DFT results

According to PBEsol on r2SCAN geometries, Ga migration by the vacancy mechanism in ZrB2 (space group P6/mmm) (on Zr's site, paired with a vacancy of Zr, rich limits set by the pure elements or spontaneous vacancies, ignoring other compounds) (remark: the same calculation in r2SCAN missed its lab check; may not be converged with the cell's size; diffusion in real samples may be far faster) has a Q with thermal equilibrium vacancies (Zr-rich limit) of 10.20 eV and a Q with thermal equilibrium vacancies (B-rich limit) of 6.95 eV.

At the optB86b-vdW on r2SCAN geometries level, Pt migration by the vacancy mechanism in Ru2Al3 (space group I4/mmm) (starting from Pt on Al's site and a vacancy of Al, whose lowest pair has Pt moved to Ru's site, rich limits set by the pure elements or spontaneous vacancies, ignoring other compounds) (remark: the same calculation in r2SCAN missed its lab check; an upper bound; diffusion in real samples may be far faster) shows a Q with thermal equilibrium vacancies (Ru-rich limit) of 2.54 eV and a Q with thermal equilibrium vacancies (Al-rich limit) of 3.66 eV.

According to PBEsol on r2SCAN geometries, Bi diffusion via vacancies in cobalt disilicide (CoSi2) (space group Fm-3m) (at a Si lattice site with a paired Si vacancy, rich limits bounded by the pure elements or by spontaneously forming vacancies, no competing compounds included) (remark: the same calculation in r2SCAN missed its lab check; diffusion in real samples may be far faster) has a Q with thermal equilibrium vacancies (Co-rich limit) of 2.02 eV and a Q with thermal equilibrium vacancies (Si-rich limit) of 2.89 eV.

According to optB86b-vdW on r2SCAN geometries, Be migration by the vacancy mechanism in Ti2CN (space group I41/amd) (an ordered alloy, on Ti's site, paired with a vacancy of Ti) (remark: the same calculation in r2SCAN missed its lab check; diffusion in real samples may be far faster) has a diffusion activation energy at the equilibrium vacancy concentration, bulk Ti reference of 9.25 eV.

According to PBEsol on r2SCAN geometries, Y migration by the vacancy mechanism in TaSi2 (space group P6222) (on Ta's site, paired with a vacancy of Ta, rich limits set by the pure elements or spontaneous vacancies, ignoring other compounds) (remark: the same calculation in r2SCAN missed its lab check; an upper bound; diffusion in real samples may be far faster) has a Q with thermal equilibrium vacancies (Ta-rich limit) of 8.84 eV and a Q with thermal equilibrium vacancies (Si-rich limit) of 7.10 eV.

At the DFT-r2SCAN level, Os migration by the vacancy mechanism in RuAl (space group Pm-3m) (on Al's site, paired with a vacancy of Al, rich limits set by the pure elements or spontaneous vacancies, ignoring other compounds) (remark: this method missed its lab check; an upper bound; a lower path may be missing; the vacancy wasn't relaxed in its final electronic state; diffusion in real samples may be far faster) shows a Q with thermal equilibrium vacancies (Ru-rich limit) of 6.08 eV and a Q with thermal equilibrium vacancies (Al-rich limit) of 7.51 eV.

According to optB86b-vdW on r2SCAN geometries, Os diffusion via vacancies in aluminium (Al) (space group Fm-3m) (Al-site substitutional–vacancy pair, vacancy also on the Al site) (remark: the same calculation in r2SCAN missed its lab check on differences between solutes) has a Q with thermal equilibrium vacancies of 2.53 eV and an extrinsic diffusion activation energy (fixed vacancy concentration) of 2.01 eV.

According to RPBE on r2SCAN geometries, Na diffusion via vacancies in RuTi (space group Pm-3m) (at a Ru lattice site with a paired Ru vacancy, rich limits bounded by the pure elements or by spontaneously forming vacancies, no competing compounds included) (remark: the same calculation in r2SCAN missed its lab check; an upper bound; diffusion in real samples may be far faster) has a Q with thermal equilibrium vacancies (Ru-rich limit) of 6.20 eV and a Q with thermal equilibrium vacancies (Ti-rich limit) of 4.72 eV.

At the optB86b-vdW on r2SCAN geometries level, Al diffusion via vacancies in trimolybdenum silicide (Mo3Si) (space group Pm-3n) (at a Mo lattice site with a paired Mo vacancy, rich limits bounded by the pure elements or by spontaneously forming vacancies, no competing compounds included) (remark: the same calculation in r2SCAN missed its lab check; an upper bound; diffusion in real samples may be far faster) shows a Q with thermal equilibrium vacancies (Mo-rich limit) of 4.13 eV and a Q with thermal equilibrium vacancies (Si-rich limit) of 3.72 eV.

At the PBEsol on r2SCAN geometries level, In diffusion via vacancies in divanadium nitride (V2N) (space group P-31m) (at a V lattice site with a paired V vacancy, rich limits bounded by the pure elements or by spontaneously forming vacancies, no competing compounds included) (remark: the same calculation in r2SCAN missed its lab check; diffusion in real samples may be far faster) shows a Q with thermal equilibrium vacancies (V-rich limit) of 5.34 eV and a Q with thermal equilibrium vacancies (N-rich limit) of 3.66 eV.

According to PBEsol on r2SCAN geometries, Bi diffusion via vacancies in Ni2Al3 (space group P-3m1) (starting pair Bi_Ni–V_Ni, lowest pair with Bi at Al's site, elemental or spontaneous-vacancy rich limits, no competing compounds) (remark: the same calculation in r2SCAN missed its lab check; an upper bound; diffusion in real samples may be far faster) has a Q with thermal equilibrium vacancies (Ni-rich limit) of 3.13 eV and a Q with thermal equilibrium vacancies (Al-rich limit) of 1.57 eV.

According to DFT-r2SCAN, Ag diffusion via vacancies in titanium disilicide (TiSi2) (space group Cmcm) (replacing titanium, paired with a titanium vacancy, axes a < c < b, rich limits from the pure elements or spontaneous vacancy formation, competing compounds not considered) (remark: this method missed its lab check; an upper bound; diffusion in real samples may be far faster) has a Q with thermal equilibrium vacancies (Ti-rich limit) of 6.86 eV and a Q with thermal equilibrium vacancies (Si-rich limit) of 5.45 eV.

At the optB86b-vdW on r2SCAN geometries level, Zn diffusion via vacancies in molybdenum monocarbide (MoC) (space group P-6m2) (at a C lattice site with a paired C vacancy, rich limits bounded by the pure elements or by spontaneously forming vacancies, no competing compounds included) (remark: the same calculation in r2SCAN missed its lab check; diffusion in real samples may be far faster) shows a Q with thermal equilibrium vacancies (Mo-rich limit) of 3.35 eV and a Q with thermal equilibrium vacancies (C-rich limit) of 3.80 eV.

At the PBEsol on r2SCAN geometries level, Zr migration by the vacancy mechanism in RhAl (space group Pm-3m) (on Rh's site, paired with a vacancy of Rh, rich limits set by the pure elements or spontaneous vacancies, ignoring other compounds) (remark: the same calculation in r2SCAN missed its lab check; may not be converged with the cell's size; an upper bound; diffusion in real samples may be far faster) shows a Q with thermal equilibrium vacancies (Rh-rich limit) of 5.38 eV and a Q with thermal equilibrium vacancies (Al-rich limit) of 3.44 eV.

At the DFT-r2SCAN level, Ca diffusion via vacancies in nickel monoaluminide (NiAl) (space group Pm-3m) (at an Al lattice site with a paired Al vacancy, rich limits bounded by the pure elements or by spontaneously forming vacancies, no competing compounds included) (remark: this method missed its lab check; diffusion in real samples may be far faster) shows a Q with thermal equilibrium vacancies (Ni-rich limit) of 2.70 eV and a Q with thermal equilibrium vacancies (Al-rich limit) of 3.75 eV.

According to RPBE on r2SCAN geometries, Ru diffusion via vacancies in ScAl (space group Pm-3m) (starting pair Ru_Sc–V_Sc, lowest pair with Ru at Al's site, elemental or spontaneous-vacancy rich limits, no competing compounds) (remark: the same calculation in r2SCAN missed its lab check; the whole cell distorts, so it may depend on the cell's size; may not be converged with the cell's size; an upper bound; diffusion in real samples may be far faster) has a Q with thermal equilibrium vacancies (Sc-rich limit) of 2.14 eV and a Q with thermal equilibrium vacancies (Al-rich limit) of 1.28 eV.